First-principles data

According to r2SCAN-D4//ωB97X-D3(BJ), the bimolecular gas-phase exchange RuHF4 + BH3 → RuH2F3 + BH2F (remark: not checked against measurements; a species has a lower, rearranged form; a species is a high-lying doublet, not what would really form) has a reaction enthalpy at 298 K of -16.7 kJ/mol.
According to PBEsol, F randomly substituted for Cu in Cu (copper) in Fm-3m (5.8 for every 100 atomic sites of the perfect crystal) (remark: many defects may have changed form on relaxing) has a root-mean-square displacement of the atoms from their lattice sites of 0.15 Å and a largest principal strain against the perfect crystal at equal volume (in any cell, uncertain by up to 2 points) of 1.1 %.
At the transition-state theory on RPBE with r2SCAN+rVV10's prefactor level, a single Au adatom on bare CoSi2(111), ending in a Si-Co-Si trilayer (remark: the same calculation in r2SCAN+rVV10 missed its lab check on barriers) shows a rate per path of hopping in the easiest direction (25 °C) of 3.3e+06 s⁻¹, a rate per path of hopping in the easiest direction (100 °C) of 6.7e+07 s⁻¹, a rate per path of hopping in the easiest direction (250 °C) of 2.1e+09 s⁻¹ and a rate per path of hopping in the easiest direction (400 °C) of 1.4e+10 s⁻¹.
According to optB86b-vdW on r2SCAN geometries, manganese interstitial migration in Ti2AlN in P6_3/mmc has a magnetic moment of Mn (at the transition state) of 2.15 μB.
At the transition-state theory on r2SCAN+rVV10 level, the reaction O-Mn(iPr-amd)* + H2S → O-Mn(SH)* + HiPr-amd (co-reactant's ligand exchange; following O-H* + Mn(iPr-amd)2 → O-Mn(iPr-amd)* + HiPr-amd; the grafted Mn is bonded to one O and one OH of the surface; iPr-amd = N,N'-diisopropylacetamidinato) on alpha-cristobalite SiO2 (101) surface, single silanol coverage 4.9 /nm² (1.63 nm² surface cell) (remark: this method missed its lab check on barriers; a barrierless path may exist; a lower path may exist; the products lie above the transition state) shows a log10 of the rate of crossing the barrier in s⁻¹ (from the gas at 1 Torr, per free site, 200 °C) of 4.6, a log10 of the rate of crossing the barrier in s⁻¹ (from the gas at 1 Torr, per free site, 300 °C) of 4.2, a log10 of the rate of crossing the barrier in s⁻¹ (from the gas at 1 Torr, per free site, 400 °C) of 3.9, a log10 of the rate constant of crossing the barrier in s⁻¹ (from the adsorbed state, 100 °C) of 10.3, a log10 of the rate constant of crossing the barrier in s⁻¹ (from the adsorbed state, 200 °C) of 10.7 and a log10 of the rate constant of crossing the barrier in s⁻¹ (from the adsorbed state, 300 °C) of 11.0.
According to harmonic transition-state theory on RPBE//rev-vdW-DF2, the reaction HCOOH* → HCOO* + H* on Rh(211) precovered with 9.4 CO per nm² (1.07 nm² cell) (remark: the reactant is unbound in this method, so this means little) has a log10 of the forward rate constant in s⁻¹ (200 °C) of -1.2, a log10 of the forward rate constant in s⁻¹ (300 °C) of 1.1 and a log10 of the forward rate constant in s⁻¹ (400 °C) of 2.7.
At the r2SCAN on r2SCAN+rVV10 geometries level, a free-standing ZrO2 slab (parent phase: polar orthorhombic Pca21, orientation: (111), cation layers: 6) (polar axis c, with 1 × (OH⁻ added on the positive face and H⁺ added on the negative face), doped with 1 Al for Zr and 1 interstitial H per 46 Å² cell, dopants in the outermost cation layer at the polarization's positive face) (remark: not checked against measurements; sensitive to the arrangement of H) shows a change on doping in the vacuum-level step (polarization's positive face minus polarization's negative face) of 0.27 eV.
According to PBE0-D3(BJ)/SMD//B3LYP-D4 with no outer waters, the reaction [AsO2(H3SiO4)(OH)]⁻ + H4SiO4 ⇌ [AsO2(H3SiO4)2]⁻ + H2O in aqueous solution (ligand, in any protonation state: silicate) (remark: not checked against measurements, and ωB97M-V/SMD's mean absolute error on binding constants is 9.3 log units) has a log10 of the equilibrium constant at 25 °C of -0.5.
At the r2SCAN level, N on O's site next to a vacancy of Y in cubic Y2O3 in Ia-3 (charge +4, C1 symmetry, local vibrational mode: the highest of 6, mainly a stretch of O-N) (remark: its lab check passed, but had no case like this) shows a harmonic wavenumber of 1443 cm-1, a harmonic wavenumber (¹⁵N in place of ¹⁴N at the defect's N) of 1409 cm-1 and a harmonic wavenumber (¹⁸O in place of ¹⁶O at an O 1.24 Å from the defect's N) of 1426 cm-1.
According to r2SCAN, WSi2 (C11b), (112)[1-10] symmetric tilt GB, Sn on W site (Γ = 1/0.82 atoms/nm²) (remark: not checked against measurements) has a segregation energy from a substitutional site in bulk WSi2 (negative if bound) (most stable site) of -2.56 eV.
According to G0W0@ωB97X-D3(BJ)//ωB97X-D3(BJ), gaseous SnCl4(NH3) (name: amminetetrachlorotin) has a binding energy of occupied level 1 (counted from the highest, with levels of like energy grouped) of 11.3 eV.
According to r2SCAN on r2SCAN+rVV10 geometries, a Ti atom (bonded to 4 F, and to Ru of the surface) of intact adsorbed TiF4 on clean Ru(0001) (0.99 nm⁻² coverage) has a Bader charge of Ti (ground state) of 2.06 e, a Bader charge of Ti (with the core hole, counting its charge) of 1.73 e and an adsorbate's gain of Bader electrons with the core hole (which overstates the charge transfer) of 1.16.
According to LAK on r2SCAN geometries, an O atom (bonded to 3 In and 1 Zn; 3.46 Å from the defect) at an O vacancy with one H 3.3 Å away (charge -1; as H on metal; the missing O was bonded to 3 In and 1 Zn; the metals nearest to the vacant site are In at 1.8 Å, In at 1.9 Å, In at 2.0 Å, In at 3.4 Å and In at 3.5 Å) in amorphous In-Zn oxide (In:Zn = 2:1) (remark: such values missed their lab check; a learned potential made the glass; metals trap two of the electrons, and in HSE06 such forms are almost never as stable as charge +1) has a quadrupole coupling C_Q of ¹⁷O of 2.18 MHz.
At the harmonic transition-state theory on RPBE//rev-vdW-DF2 level, the reaction Mo((CH3)3CN)2(N(CH3)2)2* → Mo((CH3)3CN)2(N(CH3)2)* + N(CH3)2* on Si-terminated tetragonal MoSi2(112) precovered with 1.8 (CH3)3CN per nm² (1.65 nm² cell) (remark: the barrier may be far too high, as the path may not begin at the reactant's lowest pose; the surface itself rearranges; the layer rearranges into a higher form than its reference, and a lower one may exist; may be too fast, as any rise to the separated fragments isn't counted) shows a log10 of the reaction probability per collision from the gas (300 °C, if the layer doesn't block it) of -46.5.
According to r2SCAN, a tin-for-carbon substitution in ZrC (zirconium monocarbide) in Fm-3m (Δμ_i ≤ 0 and vacancy E_f ≥ 0 as the only bounds on the rich limits, no limits from other compounds) (remark: not checked against measurements) has a solution energy (Zr-rich, Sn from bulk Sn) of 4.69 eV and a solution energy (C-rich, Sn from bulk Sn) of 5.83 eV.
At the transition-state theory with Eckart tunneling on PW6B95-D3(BJ)//ωB97X-D3(BJ) level, the gas-phase reaction Hf(N(CH3)2)3Cp + cyclo[NHSiH2NHSiH2] → Hf(NHSiH2NHSiH2(cyclo[CHCHCHCHCH]))(N(CH3)2)3 (second reactant: a molecular model of a silazane ring of two Si; surface modeled: silicon nitride) (remark: not checked against measurements; another of the model's groups binds in the highest saddle, which may lie too low; a structure keeps a stray imaginary mode; part of the path wasn't followed, so the barrier may be higher) shows a log10 of the rate constant in cm³ molecule⁻¹ s⁻¹ (100 °C, high-pressure limit) of -24.8, a log10 of the rate constant in cm³ molecule⁻¹ s⁻¹ (200 °C, high-pressure limit) of -23.1, a log10 of the rate constant in cm³ molecule⁻¹ s⁻¹ (300 °C, high-pressure limit) of -21.9 and a log10 of the rate constant in cm³ molecule⁻¹ s⁻¹ (400 °C, high-pressure limit) of -21.1.
According to harmonic transition-state theory on RPBE//rev-vdW-DF2, the reaction CNH* → CN* + H* on Si-terminated IrSi(011) (axes b < a < c) precovered with 15.3 Si per nm² (1.57 nm² cell) (remark: the surface itself rearranges; an adsorbed state may be short-lived; the barrier may be far too high, as the path may not begin at the reactant's lowest pose; the layer is metastable) has a log10 of the forward rate constant in s⁻¹ (200 °C) of 8.1, a log10 of the forward rate constant in s⁻¹ (300 °C) of 9.2 and a log10 of the forward rate constant in s⁻¹ (400 °C) of 10.0.
At the ωB97X-D3(BJ) level, the gas-phase proton-transfer reaction GeH2(OCH3)2 + CH3OH → GeH(OCH3)3 + H2 shows a Ge-O distance (new bond in the first product) of 1.77 Å, a Ge-O Mayer bond order (new bond in the first product) of 1.06, a Hirshfeld charge on the Ge in the first product of 0.57 e, a H-H distance (new bond in the second product) of 0.76 Å and a H-H Mayer bond order (new bond in the second product) of 1.00.
According to PBEsol, the band of the bend of SH bonded to Ge and Hf (the lower in wavenumber of 2 such; one mode per cell) at the reacting site after the step S-H* + HfCl4 → S-HfCl3* + HCl on germanium (100)-(2×1) surface with one SH group and one hydrogen atom per dimer and the groups lined up on one side of the row (cell area 1.3 nm²) (remark: the product may have lower forms) has a harmonic wavenumber of 518 cm-1.
According to HSE06 on r2SCAN geometries, an In atom (bonded to 5 O at 2.03 to 2.31 Å) in amorphous In-Ga-O with In:Ga = 2:1 (quenched structure 6, no defects) (remark: such values missed their lab check, which had only other elements; a learned potential made the glass) has a quadrupole coupling C_Q of ¹¹⁵In of -324 MHz.
According to RPBE on r2SCAN geometries, the recoil ejection of Hf from the surface of hydroxylated monoclinic HfO2(-111), with 2.3 terminal OH and 2.3 bridging OH per nm², then modified (OH replaced by Br: 0.8 per nm²) (kick along the outward normal to the Hf atom, which has 6 Hf-O and 1 Hf-Br bonds to the surface and lies 2.12 Å below the highest atom, 1.31 nm² cell at 0 K) (remark: not checked against measurements) has a frozen-atom removal energy (to take neutral Hf far away with every atom frozen) of 22.32 eV.
According to B3LYP-D4/C-PCM, the second transition state in the aqueous cleavage of the Si-Br bond of Si(SiH3)3-Br (a cluster model of silicon after a halogen's etch) by acid hydrolysis with H3O⁺ (6 further explicit waters, etchant at 1 mol/L, associative path; at this point: Si-Br breaks and H transfer) has a Si-Br distance (bond to the leaving group) of 2.953 Å and a magnitude of the imaginary frequency of 524 cm-1.
At the rev-vdW-DF2 level, atomic oxygen incorporated interstitially just below the Al-terminated (100) facet of RuAl (least strongly bound atom of the O adlayer (9.8 nm⁻², 7 per cell), lowest-energy site at a depth of 2.15 to 4.3 Å, other adatoms remaining on the surface) (remark: the layer reconstructs the surface, and other reconstructions may be lower) shows a vibrational frequency of O in the fixed host (lowest of three modes) of 340 cm⁻¹, a vibrational frequency of O in the fixed host (middle of three modes) of 358 cm⁻¹ and a vibrational frequency of O in the fixed host (highest of three modes) of 649 cm⁻¹.
At the HSE06 at r2SCAN's lattice level, Ti on In's site next to interstitial O in bixbyite In2O3 in Ia-3 (charge +2, C1 symmetry, local vibrational mode: the only one found about its light atoms, mainly a stretch of O-O) (remark: its lab check passed, but had no case like this; further local modes may be missing) shows a harmonic wavenumber of 1287 cm-1.
At the r2SCAN level, interstitial Br in CoAl in Pm-3m (most stable site, Br next to 4 Co and 2 Al, Br taken from HBr with release of H2) (remark: not checked against measurements; run without spin, though r2SCAN would give the crystal moments; the small cell strains the interstitial, raising its energy) shows a solution energy (without zero-point energy) of 11.07 eV and a solution energy (with zero-point energy) of 11.09 eV.
At the harmonic transition-state theory on RPBE//rev-vdW-DF2 level, the reaction Al(dmap)(CH3)2* → Al(dmap)(CH3)* + CH3* on Al-terminated θ-CuAl2(001) precovered with 3.3 dmap per nm² (1.83 nm² cell, dmap: 1-dimethylamino-2-propoxide) (remark: the surface itself rearranges; the layer rearranges into a higher form than its reference, and a lower one may exist) shows a log10 of the backward rate constant in s⁻¹ (300 °C, per site at unit coverages) of -11.4 and a log10 of the reaction probability per collision from the gas (300 °C, if the layer doesn't block it) of -42.5.
According to DD-PBE0 on HSE06 geometries, a gallium antisite on the arsenic site neighboring an arsenic monovacancy in GaAs (gallium(III) arsenide) (charge +2, spin 1/2, about Cs symmetry, nucleus: As with 4 Ga at 2.44 to 2.47 Å, 3.99 Å from the atom with the most spin, mean of 2 alike) (remark: probably depends on the cell's size; the isotropic part lacks core polarization) has an isotropic ⁷⁵As hyperfine coupling a of 36.1 MHz and an axial ⁷⁵As hyperfine coupling b (A∥ = a + 2b) of 25.4 MHz.
According to r2SCAN+rVV10, a wurtzite AlN(0001) capacitor with shorted CoAl(110) electrodes (8 cation planes thick, CsCl-type CoAl strained to fit the film, abrupt single-domain model, polarized from bottom to top, with one N vacancy in the outermost layer at the bottom interface, one per 42 Å², neutral cell, planes counted from the interface that the polarization points away from) (remark: not checked against measurements) has a mean cation Bader charge in cation plane 7 of 2.40 e and a mean cation Bader charge in cation plane 8 of 2.27 e.
At the CCSD(T)//ωB97X-D3(BJ) level, the gas-phase dissociative ionization e⁻ + FeCp(CO) → Fe(CO)⁺ + Cp + 2 e⁻ (remark: not checked against measurements; a large triples correction) shows a thermochemical threshold energy at 0 K of 11.10 eV.
At the rev-vdW-DF2 level, the elementary step HF* → F* + H* on the Si-terminated Mo3Si(110) surface bearing 8.9 pre-adsorbed F per nm² (surface cell area 1.35 nm²) (remark: not checked against measurements; the surface itself rearranges) shows a reaction energy (each species adsorbed separately) of -0.41 eV.
At the PBE0-D3(BJ)/SMD//B3LYP-D4 level, Si–Ge bond scission in aqueous SiH2(OH)-GeH3, a molecular model of SiGe, by H2O with the aid of H3PO4 (direct mechanism with no adduct intermediate, 3 additional explicit waters, etchant concentration 1 mol/L) (remark: this method missed its lab check; ωB97M-V's barriers for Ge and SiGe are far above those from measured etch rates) shows a Gibbs energy barrier at 25 °C (largest rise from the reactants or any minimum reached first) of 97.0 kJ/mol and a log10 of the Eyring rate per bond in s⁻¹ (25 °C, 1 mol/L of etchant) of -4.2.
At the r2SCAN molecular dynamics level, the recoil ejection of In from the surface of InP(110) surface without adsorbates (θ = 25° from the outward normal, φ random over open azimuths, In with 3 In-P surface bonds sitting 0.64 Å beneath the highest atom, E_R = 6.631 eV, 1.47 nm² cell, T = 0 K, one trajectory) shows a magnetic moment within the In's atomic spheres (at 162.27 fs) of 0.00 μB, a magnetic moment within the In's atomic spheres (at 199.83 fs) of 0.01 μB and a magnetic moment within the In's atomic spheres (at 245.75 fs) of 0.13 μB.